DFT results

cobalt iridium antimonide CoIrSb6 [C2/m], recoil-free γ-ray resonance absorption by iridium-193
functional: r2SCAN
Ir isomer shift relative to Ir metal: -0.36 mm/s

La-Ir-Cu-Ga compound La2IrCu3Ga4 [P-4m2], recoil-free γ-ray resonance absorption by iridium-193
functional: r2SCAN
Ir isomer shift relative to Ir metal: 0.60 mm/s

lanthanum nickel iridium arsenide La2Ni3IrAs4 [P-4m2], recoil-free γ-ray resonance absorption by iridium-193
functional: r2SCAN
Ir isomer shift relative to Ir metal: -0.80 mm/s

LaIrPF [P4/nmm], recoil-free γ-ray resonance absorption by iridium-193
functional: r2SCAN
Ir isomer shift relative to Ir metal: -0.47 mm/s